First-principles data

a mean-field microkinetic model on RPBE//rev-vdW-DF2 (worse than guessing on published processes) predicts that AB-type Ru-on-Ru(0001) thermal ALD (A = Ru(acac)3, B = O2) (doses: 10 Pa for 2 s then 100 Pa for 10 s, with 5 s purges, acac: acetylacetonate) (remark: this model missed its lab check; the model has no sink for the precursor's carbon, so any that stays limits growth; no growth of Ru, with solid RuO2 favoured; that may be false, as this functional puts deposition too far uphill) has a net Ru growth per cycle at 100 °C of 0.00 atoms/nm², a net Ru growth per cycle at 200 °C of 0.00 atoms/nm² and a net Ru growth per cycle at 300 °C of 0.00 atoms/nm².

r²SCAN-D4/SMD//B3LYP-D4 gives HF2⁻-mediated Si–N bond scission in the SiCN model cluster Si(CH3)2(NH2)-NHSiH3 in water (plus 3 explicit H2O, etchant conc. 1 M, proceeding associatively on a path other than the lowest found) (remark: this method missed its lab check; ωB97M-V's Si-N barriers are far below those from measured etch rates) an activation free energy at 25 °C (largest rise from the reactants or any earlier minimum) of 87.4 kJ mol⁻¹.